According to OFR2, TaIrRhZn (I-4m2, No. 119) (+1.5% strain applied along the [001] axis) has a D(E) averaged from about 0.2 eV below to about 0.2 eV above E_F of 0.314 states/eV per atom, an average electron speed at the Fermi level of 6.984 10⁵ m/s, an E_strained − E_unstrained of 1.891 meV per atom and a stress along the uniaxial loading direction (positive for tension) of 2.504 GPa.
At the LDA level, Ru2Pt (P-62m, No. 189) (cell parameters taken from Ru2Ni) shows a D(E) averaged from about 0.2 eV below to about 0.2 eV above E_F of 0.989 states/eV per atom.
According to SCC-DFTB (tight binding), Ag (Fm-3m) (+3% biaxial strain in the (111) plane) has a D(E) averaged from about 0.2 eV below to about 0.2 eV above E_F of 0.336 states/eV per atom, an average electron speed at the Fermi level of 11.71 10⁵ m/s, an E_strained − E_unstrained of 12.94 meV per atom and an average of the two in-plane principal stresses (tension taken as positive) of 3.521 GPa.
At the rev-vdW-DF2 level, Ti4ZrN4 (I4/m) (-4.5% biaxial strain in the (001) plane, other dimensions held) shows a D(E) averaged from about 0.2 eV below to about 0.2 eV above E_F of 0.481 states/eV per atom.
At the r²SCAN level, Sr2PtCoSi2 (P-4m2) shows a D(E) averaged from about 0.2 eV below to about 0.2 eV above E_F of 0.425 states/eV per atom.
At the r2SCAN-L level, CuInSn (F-43m, No. 216) shows a D(E) averaged from about 0.2 eV below to about 0.2 eV above E_F of 0.372 states/eV per atom and an average electron speed at the Fermi level of 11.39 10⁵ m/s.
According to PBEsol, YAu2As2 (P-3m1, No. 164) has a D(E) averaged from about 0.2 eV below to about 0.2 eV above E_F of 0.275 states/eV per atom, an elastic tensor component C11 of 174.7 GPa, an elastic tensor component C12 of 86.58 GPa, an elastic tensor component C13 of 57.03 GPa, an elastic tensor component C33 of 134.4 GPa and an elastic tensor component C44 of -2.81 GPa.
At the HISS+SOC level, BaO2 (Fm-3m, No. 225) (remark: doubtful: the run may have ended in a false, metastable or unconverged electronic or spin state) shows a D(E) averaged from about 0.2 eV below to about 0.2 eV above E_F of 0.982 states/eV per atom and an average electron speed at the Fermi level of 1.154 10⁵ m/s.
At the r2SCAN+D3(BJ)-ATM+SOC level, BaLaZn2Si2 (P-3m1) (+2% biaxial strain in the (0001) plane) shows a D(E) averaged from about 0.2 eV below to about 0.2 eV above E_F of 0.537 states/eV per atom, an E_strained − E_unstrained of 8.671 meV per atom and an average of the two in-plane principal stresses (tension taken as positive) of 2.777 GPa.
At the HSE12s level, BaGe2 (P-3m1, No. 164) shows a D(E) averaged from about 0.2 eV below to about 0.2 eV above E_F of 0.088 states/eV per atom.
According to PBEsol, PdPtAgAl (I4/mmm, No. 139) (cell parameters taken from PdPtAgGa) has a D(E) averaged from about 0.2 eV below to about 0.2 eV above E_F of 0.269 states/eV per atom.
According to HSE06, LaGaSi2 (P-3m1, No. 164) (cell parameters taken from LaAlSi2) has a D(E) averaged from about 0.2 eV below to about 0.2 eV above E_F of 0.340 states/eV per atom.
At the LDA level, Zr2Ge (I4/mcm, No. 140) shows a D(E) averaged from about 0.2 eV below to about 0.2 eV above E_F of 0.501 states/eV per atom.
At the SG4 level, Ga3AlP2Bi2 (R3m, No. 160) shows a D(E) averaged from about 0.2 eV below to about 0.2 eV above E_F of 0.096 states/eV per atom.
At the HSE06 level, CaNi4SiP2 (P4/mmm) shows a D(E) averaged from about 0.2 eV below to about 0.2 eV above E_F of 0.383 states/eV per atom.
At the r²SCAN level, Ta3CN2 (Cm, No. 8) shows a D(E) averaged from about 0.2 eV below to about 0.2 eV above E_F of 0.456 states/eV per atom, a direction-averaged Drude plasma frequency of 4.028 eV and a ρ_0λ averaged over transport directions of 12.89 10⁻¹⁶ Ω m².